Calculated properties

formula	case	functional	remark	result
interstitial oxygen near the interface between amorphous HfO<sub>2</sub> and the underlying amorphous InGa<sub>3</sub>Zn<sub>2</sub>O<sub>8</sub>	2.5 Å into amorphous HfO<sub>2</sub> from interface 1, bonded to 2 Hf + 1 O at charge +2 and to 3 Hf + 1 Zn at charge -2	r²SCAN	one site in one model; one charge is only metastable; the glass itself may hold the carrier; the defect moves or rebonds away from this site; the same calculation in HSE06 missed its lab check	E<sub>t</sub> − E<sub>v</sub> (+1/0), a-InGa<sub>3</sub>Zn<sub>2</sub>O<sub>8</sub> 0.36 eV
interstitial oxygen near the interface between amorphous Al<sub>2</sub>O<sub>3</sub> and the underlying amorphous InGa<sub>3</sub>Zn<sub>2</sub>O<sub>8</sub>	2.2 Å deep in amorphous InGa<sub>3</sub>Zn<sub>2</sub>O<sub>8</sub> measured from interface 1, +2 state with 1 Al, 1 In and 1 Zn neighbours, -2 state with 2 Al, 1 Ga and 1 Zn neighbours	HSE06	one site in one model; includes a wider rearrangement of the stack; the defect moves or rebonds away from this site; not converged with the cell's size; this method missed its lab check	E<sub>t</sub> − E<sub>v</sub> (+2/0), a-InGa<sub>3</sub>Zn<sub>2</sub>O<sub>8</sub> 1.34 eV; (+2/0) charge transition level below the CBM of amorphous InGa<sub>3</sub>Zn<sub>2</sub>O<sub>8</sub> 1.52 eV; E<sub>t</sub> − E<sub>v</sub> (+2/0), a-Al<sub>2</sub>O<sub>3</sub> 1.09 eV; (+2/0) charge transition level below the CBM of amorphous Al<sub>2</sub>O<sub>3</sub> 4.34 eV